When Y₄Te₂SeS₄ [#12] is calculated with r²SCAN+rVV10 and r²SCAN, the mean longitudinal optical phonon energy is 27 meV.

When hole transport in La₂AlN₃ [#15] is calculated with r²SCAN + spin-orbit coupling, the S (900 K, doping 1e+18 cm⁻³) is 793 uV/K, the S (900 K, doping 1e+19 cm⁻³) is 594 uV/K, the S (900 K, doping 1e+20 cm⁻³) is 397 uV/K and the S (900 K, doping 1e+21 cm⁻³) is 207 uV/K.

When Cu₂FeSiSe₄ [#121] (at 600 K) is calculated with DFT (r2SCAN), the median mean free path of heat carriers is 62 nm, the median vg of heat-carrying phonons is 2.3 km s⁻¹ and the median relaxation time τ of the heat carriers is 23 ps.

We ran DFT (r2SCAN) on ZnGa₂TeS₃ [#1] (remark: signs depend on the cell's orientation) and found that its piezoelectric stress coefficient e21 is 0.05 C m⁻², its piezoelectric stress coefficient e22 is 0.05 C m⁻², its piezoelectric stress coefficient e23 is 0.02 C m⁻², its piezoelectric stress coefficient e24 is -0.02 C m⁻², its piezoelectric stress coefficient e25 is -0.05 C m⁻² and its piezoelectric stress coefficient e26 is 0.03 C m⁻².

We ran r²SCAN+rVV10 on Cd₂SeS [#156] (at 300 K) and found that its wavenumber below which vibrational modes carry 50% of the heat current is 29 cm^-1 and its wavenumber below which vibrational modes carry 90% of the heat current is 65 cm^-1.

We ran HSE06 + spin-orbit coupling on conduction electrons in BiAlTeO₆ [#149] and found that its maximum power factor divided by relaxation time at 300 K with a Seebeck coefficient magnitude of at least 100 μV/K is 4.5 ×10¹⁰ W/(m K² s).

We ran HSE06 + spin-orbit coupling on conduction electrons in trigonal Se [#152] and found that its S (900 K, doping 1e+18 cm⁻³) is -576 uV/K, its S (900 K, doping 1e+19 cm⁻³) is -381 uV/K, its S (900 K, doping 1e+20 cm⁻³) is -214 uV/K and its S (900 K, doping 1e+21 cm⁻³) is -133 uV/K.

When rock-salt YSe is calculated with DFT (r2SCAN), the root-mean-square displacement of Y along one axis at 0 K is 0.044 angstrom and the root-mean-square displacement of Se along one axis at 0 K is 0.041 angstrom.

When CaZrN₂ [#166] is calculated with DFT (r2SCAN), the average on-site harmonic force constant for calcium is 154 N/m, the average on-site harmonic force constant for zirconium is 262 N/m and the average on-site harmonic force constant for nitrogen is 174 N/m.

When hole transport in CdInAsS [#160] is calculated with HSE06 + spin-orbit coupling, the maximum power factor divided by relaxation time at 300 K with a Seebeck coefficient magnitude of at least 100 μV/K is 3.5 ×10¹⁰ W/(m K² s) and the maximum power factor divided by relaxation time at 600 K with a Seebeck coefficient magnitude of at least 100 μV/K is 14 ×10¹⁰ W/(m K² s).

We ran DFT (r2SCAN) on YBiO3 [R3c] and found that its static dielectric constant is 24.2.

When Y₃VO₆ [#36] (at 300 K) is calculated with r²SCAN+U, the 50% thermal conductivity accumulation frequency at 100 nm grain size is 75 cm^-1 and the 90% thermal conductivity accumulation frequency at 100 nm grain size is 239 cm^-1.